| compound | symmetry | theory | average net Bader charge per Ba atom [e] | average net Bader charge per Au atom [e] | average net Bader charge per Ga atom [e] | average net Bader charge per Sb atom [e] |
|---|---|---|---|---|---|---|
| Ba₂Au₃GaSb₄ | P4̄m2, tetragonal | r2SCAN+rVV10 | 1.35 | -0.77 | 0.07 | -0.11 |